With HSE06, we obtain for In2Ga3Al3P8 (Pm, #6) a calculated max. energy gap near E_F of 2.149 eV and a calculated E_gap (HOMO-LUMO) of 2.149 eV.

Calculations on a Pd2Bi(10-10) slab (P-62m, #189) (13.3 Å film) with HSEsol yield an electronic density of states near the Fermi level (within about 0.2 eV) of 0.372 states/eV per atom.

Calculations on a v_{Al}[0] center in YInAlN3 (P21, #4) (36-atom cell, from the pure elements) with r2SCAN+D3(BJ) yield a formation energy of 9.75 eV.

With HSE12s, we obtain for an AgCuSn(110) slab (F-43m, #216) (8.6 Å film) (remark: doubtful: it includes the strain energy of another functional's geometry) a surface formation energy of 0.75 J m⁻².

With r2SCAN+rVV10, we obtain for a Co_{Ag} center in beta-AgAlO2 (1 in 8) (remark: doubtful: it includes the strain energy of another functional's geometry) a substitution energy of 0.31 eV.

Calculations on a Ta_{Rh}[0] center in ordered Ta2.5Nb0.5Rh (P-4m2, #115) (32-atom cell, from the pure elements) with GGA-PBEsol yield a formation energy of 1.32 eV.

Calculations on Sn substituting for Al (next to 12 Al) in NiAl7 (Fm-3m) (1 in 28) with r2SCAN+SOC yield an electronic density of states near the Fermi level (within about 0.4 eV) of 0.400 states/eV per atom.

With mBEEF, we obtain for a film with its surfaces parallel to the (110) planes of MgNi2Ga (about 8 Å thick, with Al for the outermost Ga) an E_vac − E_F of 4.46 eV.